Simulation summary

formula, system, method, remark, result
one bromine atom replacing a host atom 1.7 Å beneath the (100) face of ferromagnetic nickel, structural relaxation displaces bromine from the site, RPBE on rescaled rev-vdW-DF2 geometries, "the same calculation in rev-vdW-DF2 missed its lab check on pure metals; metastable, as the impurity lies over 1 eV lower away from the site", substitution energy with Br referenced to HBr(g) − ½ H₂(g) and Ni to ferromagnetic bulk Ni 3.05 eV; segregation energy relative to the equivalent site 5.2 Å below the surface (negative if this site is favored) -0.12 eV
substitutional Rh at a top-layer Si site of the Si-terminated IrSi(011) surface, b < a < c setting, r2SCAN+rVV10 on rescaled rev-vdW-DF2 geometries, the same calculation in rev-vdW-DF2 missed its lab check on pure metals, formation energy of substitutional Rh on the Si site (referenced to the elemental solids) 2.34 eV
single Zr-for-N substitution in the top atomic plane of a TiN(100) slab, structural relaxation displaces zirconium from the site, r2SCAN+rVV10 on rescaled rev-vdW-DF2 geometries, "the same calculation in rev-vdW-DF2 missed its lab check on pure metals; metastable, as the impurity lies lower away from the site", "energy to substitute Zr for N, with Zr from Zr(s) and N released as gaseous NH₃ minus 3/2 H₂ 5.18 eV; segregation energy relative to the equivalent site 4.3 Å below the surface (negative if this site is favored) -6.52 eV"
one tungsten atom incorporated on the silicon sublattice of Ti₅Si₃ at 5.1 Å below the Si/Ti-terminated (0001) face, -, BEEF-vdW on rescaled rev-vdW-DF2 geometries, "the same calculation in rev-vdW-DF2 missed its lab check on pure metals; run without spin, though it may be magnetic", formation energy of substitutional W on the Si site (referenced to the elemental solids) 3.24 eV
one niobium atom incorporated on the aluminum sublattice of NiAl at 2.1 Å below the Al/Ni-terminated (110) face, -, RPBE on rescaled rev-vdW-DF2 geometries, the same calculation in rev-vdW-DF2 missed its lab check on pure metals, formation energy of substitutional Nb on the Al site (referenced to the elemental solids) 1.10 eV; segregation energy relative to the equivalent site 4.2 Å below the surface (negative if this site is favored) -0.33 eV
Zr in place of one Si atom 0.3 Å below the Ni/Si-terminated NiSi(111) surface, axes b < a < c, r2SCAN+rVV10 on rescaled rev-vdW-DF2 geometries, the same calculation in rev-vdW-DF2 missed its lab check on pure metals, formation energy of substitutional Zr on the Si site (referenced to the elemental solids) -0.61 eV; segregation energy relative to the equivalent site 4.9 Å below the surface (negative if this site is favored) -1.28 eV
Ta-site Pd in amorphous Ir₄₅Ta₅₅, mean value over the sites sampled, r2SCAN, not checked against measurements; a learned potential made the glass; only 2 sites gave a value, energy of substitution with Pd and Ta chemical potentials taken from the bulk elements 0.24 eV
Ag in place of one Si atom 0.4 Å below the Sc-terminated ScSi(010) surface, axes c < a < b, r2SCAN+rVV10 on rescaled rev-vdW-DF2 geometries, the same calculation in rev-vdW-DF2 missed its lab check on pure metals, formation energy of substitutional Ag on the Si site (referenced to the elemental solids) 1.45 eV; segregation energy relative to the equivalent site 5.4 Å below the surface (negative if this site is favored) -0.38 eV
"substitutional Zr (Si site, 2.6 Å deep) in Si-terminated RhSi(011) (MnP prototype)", b < a < c setting, rev-vdW-DF2, this method missed its lab check on pure metals, formation energy of substitutional Zr on the Si site (referenced to the elemental solids) 0.39 eV
single rhodium solute atom on a substitutional site 5.2 Å below the (111) surface of molybdenum, -, BEEF-vdW on rescaled rev-vdW-DF2 geometries, the same calculation in rev-vdW-DF2 missed its lab check on pure metals, formation energy of substitutional Rh on the Mo site (referenced to the elemental solids) 0.63 eV
one rhodium atom incorporated on the niobium sublattice of NbSi₂ at 4.1 Å below the silicon-terminated (101̄2) face, -, BEEF-vdW on rescaled rev-vdW-DF2 geometries, the same calculation in rev-vdW-DF2 missed its lab check on pure metals, formation energy of substitutional Rh on the Nb site (referenced to the elemental solids) 0.86 eV
La on Ti's site in amorphous Ru50Ti50, mean over sites, r2SCAN, not checked against measurements; a learned potential made the glass; only 1 site gave a value, energy of substitution with La and Ti chemical potentials taken from the bulk elements 2.29 eV